Computed values

We ran r²SCAN+rVV10//rev-vdW-DF2 on the reaction 2 Al(CH3CH(CH2)CH3)3(g) + Cu(acac)2(g) → CuAl2(s) + 3/2 CH3CHCHC(CH3)O(g) + 6 CH3C(CH2)CH3(g) + 5/2 CO(g) + 4 H2(g) (acac: acetylacetonate) (remark: this method missed its lab check, putting depositions too far uphill) and found that its electronic energy of reaction is 7.92 eV, its Gibbs free energy change at 200 °C for gaseous reactants and products each at 1 bar is -1.27 eV, its Gibbs free energy change at 300 °C for gaseous reactants and products each at 1 bar is -2.91 eV and its Gibbs free energy change at 400 °C for gaseous reactants and products each at 1 bar is -4.55 eV. We ran transition-state theory on PBEsol with r²SCAN+rVV10's prefactor on a single silver adatom on tungsten (110) subjected to 3% in-plane biaxial compression (remark: not checked against measurements) and found that its hop frequency per pathway in the easiest direction at 25 °C is 2.1e+08 s⁻¹, its hop frequency per pathway in the easiest direction at 100 °C is 1e+09 s⁻¹, its hop frequency per pathway in the easiest direction at 250 °C is 6.6e+09 s⁻¹ and its hop frequency per pathway in the easiest direction at 400 °C is 1.8e+10 s⁻¹. When a vacuum-separated ZrO$_{2}$ (101) slab containing 6 cation planes and constructed from the non-centrosymmetric orthorhombic structure (space group Pca2_1) (polar axis c, with 3 H2O taken up on each face and 1 × (H⁺ taken off on the positive face and H⁺ added on the negative face) per 37 Å² cell) is calculated with r²SCAN on r²SCAN+rVV10 geometries (remark: not checked against measurements), the formation energy relative to monoclinic P21/c bulk and gas-phase H$_{2}$O at 0 K is -8.7 meV per cation. When gaseous MoHCl (name: chlorohydridomolybdenum) is calculated with binary-encounter-Bethe (BEB) theory on G0W0 levels//ωB97X-D3(BJ) (remark: not checked against measurements), the electron-impact ionisation rate coefficient for Maxwellian electrons at kT = 2 eV is 5.3e-16 m³/s, the electron-impact ionisation rate coefficient for Maxwellian electrons at kT = 3 eV is 3.7e-15 m³/s, the electron-impact ionisation rate coefficient for Maxwellian electrons at kT = 5 eV is 2e-14 m³/s and the electron-impact ionisation rate coefficient for Maxwellian electrons at kT = 10 eV is 8.9e-14 m³/s.